Simulation summary

Compound	Symmetry	System	Method	Remark	Result
InGaZnO4 quenched into the amorphous state at 3 K ps⁻¹	-	In atom (bonded to 6 O; 2.82 Å from the defect) at interstitial H (charge -1; as a hydroxyl; nearest metals Zn at 2.3 Å, Ga at 2.3 Å, In at 2.5 Å, Ga at 2.8 Å and In at 2.8 Å)	LAK on r2SCAN geometries	such values missed their lab check, which had only other elements; a learned potential made the glass; it may ionize in a larger cell; metals trap two of the electrons, and in HSE06 such forms are almost never as stable as charge +1	¹¹⁵In quadrupolar coupling constant C_Q 202 MHz
the reaction AlCl2I* → AlClI* + Cl* on Al/Ni-terminated NiAl(110)	-	-	optB88-vdW//rev-vdW-DF2	the same calculation in rev-vdW-DF2 missed its lab check	transition-state level on the energy profile, with the gas-phase reactant as zero -1.37 eV
bare Al(111)	-	C atom (in CO; bonded to O, and to Al of the surface) of the adsorbed product of the step Mo(CO)6 → Mo(CO)5* + CO*, coverage 0.91 per nm²	PBEsol ΔSCF on r2SCAN+rVV10 geometries	its lab check passed, but had no case like this; the product may have lower forms	C 1s binding energy (referenced to the Fermi level, calibrated to one measured line) 285.85 eV
Langmuir–Hinshelwood step Al(CH3)3* + MoO2F2* → Al(CH3)3F* + MoO2F* on Mo(110)	-	-	harmonic transition-state theory on RPBE//rev-vdW-DF2	only an estimate, as no saddle converged; further bonds break past the saddle	log10 of the forward rate constant in s⁻¹ at 200 °C, per site at unit coverages 5.2; log10 of the forward rate constant in s⁻¹ at 300 °C, per site at unit coverages 6.6; log10 of the forward rate constant in s⁻¹ at 400 °C, per site at unit coverages 7.6; common logarithm of the rate constant of the back reaction in s⁻¹ per site, at 300 °C and unit coverages 4.0
the reaction NCCN* → 2 CN* on Ru(10-15)	-	-	optB88-vdW//rev-vdW-DF2	the same calculation in rev-vdW-DF2 missed its lab check	activation energy from the adsorbed reactant 0.20 eV
B substituting for Si at the coincidence interface of tetragonal MoSi2(110) with β-Si3N4(0001)	-	most stable solute position, Γ = 1/0.53 atoms/nm², 3:1 interface supercell, twisted by 29.9°, Si3N4 lattice strained 3.1% and 2.8%	DFT-r2SCAN	an idealized interface, with no sites tried inside the Si3N4	d_min(B-N) at the B solute 1.43 angstrom; Bader charge of the B solute 0.36 e; Voronoi atomic volume of segregated B 12.5 Å^3
a-In-Ga-O (cation ratio In:Ga = 1:1)	-	O atom (bonded to 2 In and 1 Ga at 1.79 to 2.11 Å), quenched, defect-free, sample ID 2	r2SCAN with semicore states	such values missed their lab check; a learned potential made the glass	oxygen-17 quadrupolar coupling C_Q 4.45 MHz
bare TiN(100)	-	reaction Ru(dmbd)(CO)3 → Ru(CO)3* + dmbd* (Ru(dmbd)(CO)3 = tricarbonyl(2,3-dimethylbutadiene)ruthenium), 1.16 nm² cell, gas at 10 Pa	transition-state theory on rev-vdW-DF2//r2SCAN+rVV10	this method missed its lab check on sticking probabilities; crowded by its periodic images; from a constrained structure, not a true saddle; with estimated vibrations	log10 of the site-normalised net rate (s⁻¹) at 150 °C, parallel reactions not considered 2.3; log10 of the site-normalised net rate (s⁻¹) at 250 °C, parallel reactions not considered 1.2; log10 of the site-normalised net rate (s⁻¹) at 350 °C, parallel reactions not considered 0.5; log10 of the site-normalised net rate (s⁻¹) at 450 °C, parallel reactions not considered -0.1
gaseous AlF	-	-	PBE0-D3(BJ)	-	coordination bond length Al-F, central atom to ligand 1.666 angstrom; intrinsic atomic orbital charge on the central Al 0.62 e; Q_Bader of the central Al 0.92 e
In-Ga-Zn oxide (amorphous, 1:1:2 metal atomic ratio)	-	H atom (neighbours Zn at 1.80 Å (which has 3 O), Zn at 1.83 Å (4 O); nearest O at 2.32 and 2.42 Å) with the most spin in its sphere at interstitial H (charge 0; as H on metal; nearest metals Zn at 1.8 Å, Zn at 1.8 Å, Ga at 2.5 Å, Zn at 2.9 Å and Zn at 3.0 Å)	HSE06 on r2SCAN geometries	a learned potential made the glass; the structure isn't a minimum in HSE06; this form is never the stable one in HSE06	¹H Fermi contact hyperfine coupling 897 MHz; principal ¹H hyperfine coupling constant of least magnitude 894 MHz; middle eigenvalue of the ¹H hyperfine matrix (ordered by magnitude) 896 MHz; principal value of A(¹H) with the largest magnitude 900 MHz
reaction PtI(g) + e⁻ → Pt⁺(g) + I⁻(g) + e⁻	-	-	PBE0-D3(BJ)//ωB97X-D3(BJ)	not checked against measurements	thermodynamic threshold (T = 0 K) 8.60 eV
gas-phase dissociative electron attachment e⁻ + AlMe2(NCO) → AlMe2⁻ + NCO	-	-	ωB97M-V//ωB97X-D3(BJ)	not checked against measurements	thermodynamic threshold (T = 0 K) 4.60 eV
gaseous tris(N,N'-diisopropylformamidinato)yttrium (Y(iPr-fmd)3)	-	N atom (bonded to 2 C and Y; one of 6 alike), free molecule	r2SCAN+rVV10	-	distance from N to its nearest bonded C neighbour 1.32 angstrom; longest N–C bond length 1.45 angstrom; d_N-Y 2.36 angstrom
gas-phase dissociative electron attachment e⁻ + MoCpCl2 → MoCpCl + Cl⁻	-	-	ωB97M-V//ωB97X-D3(BJ)	not checked against measurements	thermodynamic threshold (T = 0 K) 0.31 eV
wurtzite GaN with Ca on 33.3% of the cation sites and Nb on 16.7% of the cation sites	-	stress-free, one quasi-random Ga24Ca16Nb8N48 cell	DFT-r2SCAN	not checked against measurements	a-axis lattice constant 3.476 angstrom; unit-cell dimension along the c axis 5.353 angstrom
orthorhombic V3CP	Cmcm	r2SCAN-relaxed structure, a < c < b	DFT-HSE06	-	areal ballistic conductance for transport normal to the (001) plane 0.720 ×10¹⁵ S/m²; areal ballistic conductance for transport normal to the (100) plane 0.631 ×10¹⁵ S/m²; areal ballistic conductance for transport normal to the (010) plane 0.385 ×10¹⁵ S/m²; areal ballistic conductance for transport normal to the (110) plane 0.607 ×10¹⁵ S/m²; areal ballistic conductance for transport normal to the (101) plane 0.658 ×10¹⁵ S/m²; areal ballistic conductance for transport normal to the (011) plane 0.632 ×10¹⁵ S/m²
β-Si3N4(0001) surface with 6.0 NH2 and 6.0 NH groups per nm²	-	Al atom (in CH5AlN; bonded to N and C, and to 3 N of the surface) of the adsorbed product of the step N-AlMe2* + NH3 → N-AlMe(NH2)* + CH4 (earlier: AlMe3 monomer binds at N-H and loses Me as CH4), areal coverage of 0.67 per square nanometer	r2SCAN ΔSCF on r2SCAN+rVV10 geometries	not checked against measurements; the product may have lower forms	Al 2p3/2 core-level shift vs. Al bonded to 3 C in gas-phase Al(CH3)3 -2.29 eV; initial-state part of the Al 2p3/2 shift (relative to Al bonded to 3 C in gaseous AlMe3) -0.86 eV; final-state (screening) part of the Al 2p3/2 shift (relative to Al bonded to 3 C in gaseous AlMe3) -1.43 eV
monoclinic P21/c HfO2 with 6.25% cation-site Sr doping and 3.12% of O sites vacant for charge compensation	-	film constrained in plane to the (111) net of the polar phase, biaxially strained by 0%, own lowest-energy orientation, alloy modeled by one Hf30Sr2O62 SQS	r2SCAN+rVV10	not checked against measurements; the monoclinic phase is strongly distorted	mean strain-clamped static permittivity, electronic plus ionic 23.7; static permittivity normal to the film at fixed strain, with its long axis at about 55° to the film's normal, its twofold axis at about 55° to the film's normal and the normal within its acute angle 20.1; mean electronic dielectric constant 4.46; minimum principal static dielectric constant (clamped, constant strain) 17.2; ε_2^S (static, ε_1^S ≤ ε_2^S ≤ ε_3^S, principal values) 21.8; maximum principal value of the clamped static dielectric tensor (constant strain) 31.9
polar Pca2₁ phase of HfO2 with 37.5 cat.% Ce	-	0 GPa, one Hf20Ce12O64 quasirandom supercell, spatially uniform +P to −P switching, tetragonal pathway	HSE06 on r2SCAN+rVV10 geometries	not checked against measurements; the polar phase is strongly distorted	ferroelectric switching barrier 6.1 meV per formula unit
perovskite cell of 8 CaTiO3 units with 4 of its titanium atoms replaced by hafnium	-	single SQS, zero stress, space group P1	r2SCAN+rVV10	not checked against measurements	oxygen character of the valence-band-edge states 0.94; Ti character of the CBM 0.84; O character of the CBM 0.08; Hf character of the CBM 0.05
In-Ga-Zn oxide (amorphous, 1:3:6 metal atomic ratio)	-	Zn atom (bonded to 5 O; 3.06 Å from the defect) at interstitial H (charge -1; as H on metal; nearest metals Ga at 1.6 Å, Ga at 2.3 Å, Zn at 2.6 Å, Zn at 3.1 Å and Zn at 3.3 Å)	LAK on r2SCAN geometries	such values missed their lab check; a learned potential made the glass; usually not the lowest form at this charge	zinc-67 quadrupolar coupling C_Q 21.4 MHz
Cu_3/H:Ge(100)-(2×1), each dimer atom singly H-capped	-	lowest in energy among the heaped or upright isomers	r2SCAN+rVV10	-	shortest Cu-Cu bond length in the cluster 2.32 angstrom; shortest interatomic distance to H in the surface 1.62 angstrom; Q_Bader of the cluster 0.20 e; net spin magnetisation of the cluster by Hirshfeld partitioning 0.0 μB; adhesion energy of the cluster to the support, without cluster relaxation energy (positive = attractive) 3.78 eV
cubic scandium trialuminide (Al3Sc)	Pm-3m	Zn-on-Al substitution (Zn_Al)	DFT-r2SCAN	-	net Bader charge of zinc -0.77 e; magnetic moment on the Zn atom 0.0 μB; defect relaxation volume -1.1 Å^3; minimum Zn-Al distance 2.87 angstrom; minimum Zn-Sc distance 2.90 angstrom
Ga + Ba system (two neutral atoms in free space)	-	lowest-energy electronic solution found, vs. two non-interacting atoms	scalar-relativistic r2SCAN	not checked against measurements	potential energy of interaction with the atoms 0.3 Å apart 10167.9 eV; potential energy of interaction with the atoms 0.35 Å apart 6877.7 eV; potential energy of interaction with the atoms 0.4 Å apart 4796.4 eV; potential energy of interaction with the atoms 0.45 Å apart 3365.7 eV; potential energy of interaction with the atoms 0.5 Å apart 2429.4 eV; potential energy of interaction with the atoms 0.6 Å apart 1363.5 eV
Cl atom elimination from HfCl4(CO) upon gas-phase electron capture to leave the HfCl3(CO)⁻ anion	-	-	ωB97M-V//ωB97X-D3(BJ)	not checked against measurements	thermodynamic threshold (T = 0 K) 2.56 eV
interstitial O in a stack of monoclinic HfO2(010) between Mo(110) electrodes	-	1.5 Å from the electrode's outer plane at interface 1, 9.4×10¹³ per cm²	DFT-PBEsol	one site in one model; only its sign was checked against measurements	Δφ_bn (positive if EWF rises) 0.04 eV
Cl substituting for Si at the coincidence interface of B20 CoSi(001) with bcc Ta(110)	-	substituting on the most open Si site, one solute atom per 1.15 nm², matched at 6:15 surface cells, rotated by 1°, Ta strained by 2.7% and -3.2%	DFT-r2SCAN	not checked against measurements; an idealized interface, with no sites tried inside the Ta; the host has moments that may be an artifact; the interface was relaxed in a higher electronic state	segregation energy relative to a substitutional site in bulk CoSi (negative = favorable segregation) -2.69 eV
amorphous SiO2 with 4.1×10¹⁴ OH/cm²	-	reaction O-H* + MoO2Cl2 → O-MoO2Cl* + HCl at a full inhibitor layer of acetic acid (bound by AcOH + OH* → C2H3O2* + H2O; 3.4 per nm²), less one molecule per cell,, simulation cell cross-section 1.45 nm²	rev-vdW-DF2//r2SCAN+rVV10	not checked against measurements; one patch of a glass that a learned potential made; the slab has a lower form	energy change of reaction from isolated reactants to adsorbed products -0.18 eV
B-doped wurtzite Al0.67Sc0.33N with B on 16.7% of cation sites	-	zero pressure, one Al24Sc16B8N48 SQS	DFT-PBEsol	the same calculation in r2SCAN+rVV10 missed its lab check	electronic dielectric constant in the basal plane 5.81; extraordinary component of the high-frequency dielectric tensor, E ∥ c 5.97
SiI dissociation step on Ni/Si-terminated NiSi(111) (SiI(a) → I(a) + Si(a))	-	-	rev-vdW-DF2	-	Si–I distance in the transition state, breaking bond 2.90 angstrom; imaginary frequency of the transition state (magnitude, rigid slab) 47 cm^-1; q_ads(TS), net Bader charge -0.19 e; zero-point energy contribution to the forward activation barrier -0.01 eV
one Co atom on free-standing monolayer h-BN with a single B vacancy, at 6% biaxial tension	-	where it lands, in a periodic sheet of 71 atoms	r2SCAN+rVV10	-	HOMO energy referenced to vacuum at the atom-bearing face -6.20 eV; absolute LUMO level on the vacuum scale, atom side -4.29 eV
SiGe (F-43m) with Bi on 1.56% of the Ge sites (3.7×10²⁰ cm⁻³)	-	ordered alloy, periodic array of neutral dopants, at the undoped r2SCAN lattice, no spin-orbit coupling	HSE06 on r2SCAN geometries	this method missed its lab check	Fermi level relative to the valence band maximum 1.184 eV; m*_e,opt 0.317 m₀; unscreened plasma energy ħω_p 1.26 eV